Ho2Si2O7 (space group P21/c), temperature: 300, mass of: Si, mass: 72.6 by Boltzmann equation in PET-OMat, on a structure that the potential relaxed and DFT didn't, with Si's mass set to 72.6 => wave-like tunneling fraction of κL at 300 K from the Boltzmann transport equation with a machine learning potential and one element's atomic mass altered 15 %, MLP-BTE ratio of four-phonon to total scattering for heat-conducting modes at T = 300 K, with the mass of one atomic species altered 3 %, mean free path Λ50 at which the normalized cumulative κ_lat reaches 0.5 (BTE with an ML potential, one element's mass modified, T = 300 K) 21.7 nm